Calculated properties

r2SCAN on r2SCAN+rVV10 geometries predicts that a Ti atom (in Cl3Ti; bonded to 3 Cl, and to 3 O of the surface) of reacted TiCl4 (split into Cl3Ti (on In and O) and Cl (on In)) on bare bixbyite In2O3(111) (coverage 0.56 per nm²) (remark: other products may be lower; less sure, as electrons probably drifted into a level that the hole pulls down) has a Q_Bader of Ti (final state, incl. core-hole charge) of 1.86 e and an adsorbate Bader electron gain in the core-hole state (overstates charge transfer) of 0.67. rev-vdW-DF2 predicts that the sublimation 1/2 V2(OiPr)8(s) → VC12H28O4(g) (molecular crystal, space group P-1, 1 formula unit per primitive cell) (remark: this method missed its lab check on differences between like compounds; probably too high, as the crystal has no thermal expansion or disorder) has a Δ_subS at 298 K and 1 bar of 307 J/(mol K). PBEsol on r2SCAN geometries predicts that an extra Ga atom in amorphous LaAlO3 (charge +1, Fermi level at mid-gap, mean over cells' lowest sites) (remark: not checked against measurements; a learned potential made the glass) has a solution energy referenced to bulk Ga of 0.47 eV and a dissolution energy with respect to a free Ga atom of -2.59 eV. r2SCAN with semicore states predicts that a Ga atom (bonded to 5 O at 1.86 to 2.08 Å) in amorphous ternary oxide containing indium and gallium in a mole ratio of 1 to 1 (defect-free, quenched sample 8) (remark: such values missed their lab check; a learned potential made the glass) has a C_Q (e²qQ/h) of ⁷¹Ga of -21.3 MHz. rev-vdW-DF2//r2SCAN+rVV10 predicts that the reaction O(surface) + Cl2(g) → 2 Cl(surface) + 1/2 O2(g) on La2O3(0001) (hexagonal), starting from the bare surface, with 3.3 O per square nanometre exchanged for 2 Cl apiece (1.20 nm² cell) (remark: not checked against measurements; a rebuilt layer, which a real surface needn't reach) has a cumulative average reaction energy up to this coverage, starting from zero of -2.09 eV. HSE06 hybrid DFT predicts that Ni incorporated on the Hf sublattice (Ni_Hf) in hafnon (hafnium silicate) (charge -2, spin 1, about C2v symmetry, nucleus: O with 1 Si at 1.61 Å, 1 Hf at 2.16 Å and 1 Ni at 2.20 Å, 2.2 Å from the atom with the most spin, mean of 2 alike) (remark: the sign means little, as η is near 1) has a quadrupolar coupling constant χ of oxygen-17 of -2.83 MHz and a quadrupolar asymmetry parameter ηQ of 0.97. r2SCAN meta-GGA gives RhSi (rhodium silicide) (P213, No. 198) (B20 structure, in tension along [111], other stresses relaxed) a lateral strain normal to both the tensile axis and [2-1-1] at 1% elongation of -0.3 %, a lateral strain normal to both the tensile axis and [2-1-1] at 2.5% elongation of -0.8 %, a lateral strain normal to both the tensile axis and [2-1-1] at 5% elongation of -1.5 %, a lateral strain normal to both the tensile axis and [2-1-1] at 7.5% elongation of -2.2 %, a lateral strain normal to both the tensile axis and [2-1-1] at 10% elongation of -2.9 % and a lateral strain normal to both the tensile axis and [2-1-1] at 12.5% elongation of -3.4 %. rev-vdW-DF2 predicts that the reaction Al(CH3CH(CH2)CH3)2(dmap)* → Al(CH3CH(CH2)CH3)(dmap)* + CH3CH(CH2)CH3* on Al/Cu-terminated θ-CuAl2(101) (dmap: 1-dimethylamino-2-propoxide) (remark: this method puts whole depositions too far uphill) has an energy change of the surface reaction, each species adsorbed on its own of -0.43 eV. PBEsol on r2SCAN geometries predicts that vacancy-mediated Bi diffusion in TaSi2 (tantalum disilicide) (P6222, No. 180) (on Si's site, paired with a vacancy of Si, rich limits set by the pure elements or spontaneous vacancies, ignoring other compounds) (remark: the same calculation in r2SCAN missed its lab check; diffusion in real samples may be far faster) has a Q with thermal equilibrium vacancies (Ta-rich limit) of 1.97 eV and a Q with thermal equilibrium vacancies (Si-rich limit) of 2.84 eV. RPBE predicts that Mn substituting for Sc at the coincidence interface of Al3Sc(111) with Ti-terminated TiN(111) (one solute atom per 0.87 nm², matched at 1:4 surface cells, rotated by 0°, TiN strained by -3.4% and -3.4%) (remark: the same calculation in r2SCAN missed its lab check; an idealized interface, with no sites tried inside the TiN; the conductor would break within itself first) has a free-surface minus interface segregation energy per solute atom (Rice-Wang, negative = embrittling), with the solute on the Al3Sc fracture surface of 0.31 eV. r2SCAN meta-GGA predicts that zinc substituting for aluminum near the interface of amorphous Al2O3 on amorphous InGa3Zn2O8 (5.2 Å into the amorphous Al2O3 from interface 1, at a site bonded to 6 O) (remark: one site in one model; the glass itself may hold the carrier; the same calculation in HSE06 missed its lab check) has a Fermi level above the amorphous InGa3Zn2O8 VBM at which charge states 0 and -1 have equal formation energy of 0.79 eV. PBEsol on rescaled r2SCAN geometries gives the C-H pair (interstitial C and interstitial H) in Rh (Fm-3m) (108-site supercell, 3.98 Å apart, sharing 1 host neighbour, C beside 6 Rh, H beside 6 Rh) (remark: not checked against measurements) an E_bind (> 0 attractive, < 0 repulsive) of -0.061 eV. r2SCAN+rVV10 gives a ferroelectric o-phase (Pca21) HfO2 (001) layer between two grounded Ti-terminated TiN (111) contacts (8 cation planes thick, rock-salt TiN strained to fit the film, abrupt single-domain model, polarization counted from cubic fluorite, with 1/2 O added and 1/2 H added for each outermost cation at its top interface, polarized away from the top interface, planes counted from the interface that the polarization points away from) (remark: not checked against measurements) a N(EF) in cation plane 1 of 0.047 per eV per cation, a N(EF) in cation plane 2 of 0.0034 per eV per cation, a N(EF) in cation plane 3 of 0.00030 per eV per cation, a N(EF) in cation plane 4 of 3.8e-05 per eV per cation, a N(EF) in cation plane 5 of 0.00012 per eV per cation and a N(EF) in cation plane 6 of 0.0015 per eV per cation. G0W0@ωB97X-D3(BJ)//ωB97X-D3(BJ) gives gaseous ScCl2I (name: dichloroiodoscandium) (remark: not checked against measurements) a binding energy of occupied level 7, counted from the highest, with levels of like energy grouped of 20.9 eV and a binding energy of occupied level 8, counted from the highest, with levels of like energy grouped of 24.5 eV. r2SCAN on r2SCAN+rVV10 geometries predicts that the reaction As-Se + HF → As-F + H-Se of one molecule with one As-Se bond in glassy As2Se3 (at one 2.41 Å bond picked for a low transition state, with the attacked As bonded to 3 Se, and the leaving Se to 2 As at an angle of 89° to the bond) (remark: barely checked against measurements; a learned potential made the glass; probably about 0.2 eV too low, to judge by coupled cluster on molecules) has an energy of the activated complex relative to the free gas and the bare glass of 0.71 eV and an Ea (from the molecule's lowest state next to the bond) of 1.03 eV. rev-vdW-DF2 gives the reaction ZrCp2Cl2* + AlH3* → ZrCp2Cl* + AlH3Cl* on Al-terminated D023-ZrAl3(110) (remark: this method missed its lab check) an energy barrier measured from the isolated adsorbed reactants of 0.56 eV. B3LYP-D4/C-PCM with 12 explicit outer waters gives the [Ce(C4H5NO4)(H2O)6]⁺ cation in water (tricapped trigonal prismatic, doublet, ligand bound by 1 amine N and 2 carboxyl O; ligand, in any protonation state: L-aspartate) a mean cerium–carboxyl oxygen bond length of 2.479 Å, a mean coordination bond length ⟨Ce–N(amine)⟩ of 2.674 Å, a mean bond length ⟨Ce–Ow⟩ of 2.666 Å, a hydrogen-bond number NHB (donor: solute, acceptor: outer waters) of 13 and a number of hydrogen bonds accepted from outer-sphere water molecules of 8. HSE06 hybrid DFT predicts that the complex formed by Ga incorporated on the Si sublattice and vanadium incorporated on the Si sublattice in 4H-silicon carbide (4H polytype, charge -1, spin 1/2, on the hexagonal site of Si and the quasi-cubic site of Si, about Cs symmetry, nucleus: Ga with 4 C at 1.99 to 2.02 Å, part of the defect, 3.08 Å from the atom with the most spin) (remark: rough, as it's sensitive to the k-mesh; the isotropic part lacks core polarization) has a ⁶⁹Ga principal hyperfine coupling constant (smallest in magnitude) of 1.27 MHz, a ⁶⁹Ga principal hyperfine coupling constant (second largest in magnitude) of 1.73 MHz and a ⁶⁹Ga principal hyperfine coupling constant (largest in magnitude) of -4.35 MHz. r2SCAN with a full core hole gives an O atom (neighbours Zn at 1.94 Å (which has 4 O), Zn at 1.96 Å (4 O), Zn at 2.01 Å (4 O), Zn at 2.01 Å (3 O); 2.4 Å from the defect) at an O vacancy (charge 0; the missing O was bonded to 2 In and 1 Zn; nearest metals Zn at 1.2 Å, In at 1.9 Å, In at 2.1 Å, Zn at 3.2 Å and Zn at 3.4 Å) in amorphous In-Zn oxide (In:Zn = 1:3) (1 eV broadening, energy scale calibrated to ZnO's measured peak) (remark: not checked against measurements; a learned potential made the glass) a maximum cross-section σ_max of the 1st of 4 O K-edge absorption peaks of 1.22 Mb, an O K-edge XANES peak height (absolute cross section, 2nd of 4 peaks) of 0.69 Mb, an O K-edge XAS peak height (absolute cross section, 3rd of 4 peaks) of 0.54 Mb and an absolute height of the 4th of 4 oxygen K-edge XAS peaks of 0.47 Mb. LAK on r2SCAN geometries predicts that zinc-blende SiC (3C, F-43m) containing 7.6×10²⁰ Pb atoms/cm³ in place of 1.56% of the C atoms (periodic array of neutral dopants, at the undoped r2SCAN lattice, no spin-orbit coupling) (remark: the same calculation in HSE06 missed its lab check; other states lie between the host-like edges) has a calculated Δ(EC − EV) on doping for the host-like band edges of 0.075 eV. r2SCAN meta-GGA predicts that an O atom (bonded to 3 In and 1 Ga; 3.99 Å from the defect) at an O vacancy with one H 3.3 Å away (charge -1; as H on metal; the missing O was bonded to 2 Ga and 1 Zn; the metals nearest to the vacant site are Ga at 1.6 Å, In at 2.0 Å, Ga at 2.2 Å, Zn at 3.3 Å and In at 3.7 Å) in amorphous InGaZnO_x (In/Ga/Zn molar ratio 10/1/1) (remark: not checked against measurements; a learned potential made the glass; it may ionize in a larger cell; metals trap two of the electrons, and in HSE06 such forms are almost never as stable as charge +1; includes a lasting rearrangement of the glass; without the cell's charged background, about 0.2 eV higher per unit of positive charge; with the core hole its sign may differ) has an initial-state ΔBE(O 1s) vs. the O mean in the defect-free film of 0.55 eV and an initial-state ΔBE(O 1s) vs. the same atom without the defect of 0.42 eV. r2SCAN meta-GGA predicts that a H interstitial defect (H_i) in cuprite (cuprous oxide) (charge +1, Cs symmetry, local vibrational mode: the 4th highest of 6 found about its light atoms, mostly of atoms other than the defect's H, in a phonon gap) (remark: its lab check passed, but had no case like this; the structure may be metastable in r2SCAN) has a change in harmonic wavenumber upon deuteration at the defect's H site of -14.8 cm^-1, a harmonic H/D frequency ratio with the defect's H replaced by D of 1.032 and a ¹⁶O → ¹⁸O isotope shift of the harmonic frequency for an O atom 0.98 Å from the defect H atom of -18.6 cm^-1. transition-state theory on RPBE//r2SCAN+rVV10 predicts that the reaction O-GaEt2* + O3 → O-GaEt(OOOEt)* (oxidant's insertion; following O-H* + GaEt3 → O-GaEt2* + C2H6; the grafted Ga is bonded to one O and one OH of the surface) on hydroxylated (101) surface of α-cristobalite SiO2, 4.9 OH nm⁻², all single silanols (1.63 nm² cell) (remark: not checked against measurements; a barrierless path may exist; a higher saddle may lie on the way; one determinant describes ozone poorly; the saddle covers only a later part of the step) has a log k (base 10, s⁻¹) relative to the beginning of the reaction pathway, T = 100 °C of 11.4, a log k (base 10, s⁻¹) relative to the beginning of the reaction pathway, T = 200 °C of 11.5, a log k (base 10, s⁻¹) relative to the beginning of the reaction pathway, T = 300 °C of 11.6 and a log k (base 10, s⁻¹) relative to the beginning of the reaction pathway, T = 400 °C of 11.6. PBEsol on rescaled r2SCAN geometries predicts that an excess oxygen atom in a-Ru50Ti50 (in one cell, at the highest saddle of the easiest endless path, with nearby atoms Ti 2.01, Ti 2.05, Ru 2.08, Ti 2.13, Ru 2.31 Å away, without zero-point energy) (remark: not checked against measurements; for H in metallic glasses such barriers are mostly above the measured ones; a learned potential made the glass) has an energy barrier to permeation per permeating atom measured from gas-phase O2 (S = 1) of -2.43 eV and a diffusion energy barrier of 1.99 eV. PBEsol ΔSCF on r2SCAN+rVV10 geometries gives an O atom (in C4H11O3Si; bonded to C and Si) of the adsorbed product of the step O-Si(OEt)3* + H2O → O-Si(OH)(OEt)2* + EtOH (earlier: Si(OEt)4 binds at O-H and loses OEt as EtOH) on amorphous InGaZnO4 with 6.9 OH groups/nm² (coverage 0.86 per nm²) (remark: its lab check passed, but had no case like this; one small patch, and a learned potential made the glass; the surface is metastable, as it has a lower form; the product may have lower forms) a BE(O 1s) relative to E_vac of the surface prior to adsorption (single-line experimental calibration) of 536.47 eV and an O 1s BE shift from the substrate signal of 1.83 eV. harmonic transition-state theory on r2SCAN+rVV10//rev-vdW-DF2 gives the reaction Ru(dmbd)(CO)3* → Ru(CH3C(CH2)C(CH2)CH2)(CO)3* + H* on Al-terminated RuAl(100) precovered with 1.2 dmbd per nm² (1.61 nm² cell, dmbd: 2,3-dimethylbutadiene) (remark: the same calculation in rev-vdW-DF2 missed its lab check on clean surfaces' barriers; the barrier may be far too high, as the path may not begin at the reactant's lowest pose; may be too fast, as any rise to the separated fragments isn't counted) a 200 °C forward rate constant, log10(k/s⁻¹) of -3.9, a 300 °C forward rate constant, log10(k/s⁻¹) of -1.0 and a 400 °C forward rate constant, log10(k/s⁻¹) of 0.9. LAK on r2SCAN geometries gives a Ga atom (bonded to 4 O; 3.35 Å from the defect) at interstitial H (charge +1; as a hydroxyl; nearest metals Ga at 2.5 Å, Ga at 2.6 Å, Ga at 2.7 Å, Zn at 2.9 Å and Ga at 2.9 Å) in amorphous Ga-Zn oxide (Ga:Zn = 2:1) (remark: such values missed their lab check; a learned potential made the glass; includes a lasting rearrangement of the glass) a C_Q (e²qQ/h) of ⁷¹Ga of 18.8 MHz. PBE0-D3(BJ)/SMD//B3LYP-D4 gives Ga-N bond breaking by HCl(aq) in GaN modeled as a GaCl2(H2O)-NH2 cluster (3 further explicit waters, etchant at 1 mol/L, its parts already together, a path on which the metal first binds the new group) (remark: this method missed its lab check; the metal has fewer neighbors than in many solids, so may react far more easily than its film; the metal may hold too few waters; ωB97M-V's barriers on metals are below measured ones) an activation free energy at 25 °C (largest rise from the reactants or any earlier minimum) of 45.2 kJ mol⁻¹ and a log10 of the per-bond transition state theory rate in s⁻¹ at 25 °C with 1 M preformed etchant complex of 4.9. rev-vdW-DF2 gives inward diffusion of N at the Mo(100) surface (1.3 N atoms/nm², from its most stable site on the surface to that up to 2.15 Å deep) (remark: this method missed its lab check; run without spin, though it may be magnetic) an overall energy barrier without zero-point correction of 3.93 eV, a ZPE correction to Ea of 0 eV and a frequency factor at 300 °C of 5.2e+12 s⁻¹. HSE06 hybrid DFT predicts that an added F atom (bonded to 1 Si at 1.61 Å; 0.3 Å into the amorphous SiO2 from the interface at the Si face (0001) of 4H-SiC) at a regular C-C bond with added 2 F (charge +1; spin moment 1 μB; 0.1 Å into the 4H-SiC from the interface at the Si face (0001) of 4H-SiC) in a stack of SiO2 on the {0001} faces of 4H-SiC (structural model 4) (remark: one small model of the interface; the passivant doesn't stay bonded at the defect; a bond of the stack has broken; the named bond stays whole, and another breaks) has a q_F (IAO, ground state) of -0.50 e. r2SCAN meta-GGA predicts that an O vacancy capturing one H in amorphous In-Sc-O (In:Sc = 5:1) (remark: a learned potential made the glass; not checked against measurements; leaves out levels buried in the valence band; some of its traps are shallow in r2SCAN, and may ionise in a larger cell) has a standard deviation among sites of the filled Kohn-Sham defect level, charge state -1 of 0.31 eV. harmonic transition-state theory on rev-vdW-DF2 predicts that Ru–acac bond cleavage on Ru(10-15) (Ru(acac)(CO)2* → Ru(CO)2* + acac*) (acac: acetylacetonate) (remark: this method missed its lab check on barriers; the barrier may be too low, as DFT didn't follow the whole path) has a 200 °C forward rate constant, log10(k/s⁻¹) of 9.3, a 300 °C forward rate constant, log10(k/s⁻¹) of 9.9, a 400 °C forward rate constant, log10(k/s⁻¹) of 10.3 and a log10 of the reverse rate coefficient in s⁻¹ per surface site at 300 °C, for unit coverages of the reacting species of 5.4.